orthorhombic MgZnF₄ (Cmmm, No. 65), (1 0 0) facet, slab thickness = 6.5 Å; HSE06@PBE; VBM depth below vacuum 11.1 eV